- TaMn$_{3}$Ni$_{12}$ [P4/mmm]: LDA density of electronic states g(E) within roughly 0.4 eV on either side of the Fermi level 0.980 states/eV per atom, spin polarisation of the electronic states near the Fermi level 31.17 %, largest single-site spin moment (m$_{max}$) 3.028 μB
- Ba$_{2}$As [I4/mmm], Sn-for-As substitution (SnAs), on 1 of 10 sublattice sites: HSE06 density of electronic states g(E) within roughly 0.4 eV on either side of the Fermi level 0.384 states/eV per atom
- Co$_{3}$AsO$_{8}$ [R-3m], neutral As self-interstitial ($\mathrm{As_{i}}$), 48-atom supercell: r²SCAN density of electronic states g(E) within roughly 0.4 eV on either side of the Fermi level 0.338 states/eV per atom, spin polarisation of the electronic states near the Fermi level -58.33 %, total spin magnetic moment of the cell 7 μB, largest single-site spin moment (m$_{max}$) 2.492 μB
- Rh$_{2}$PdSn [I4/mmm]: LDA density of electronic states g(E) within roughly 0.4 eV on either side of the Fermi level 1.124 states/eV per atom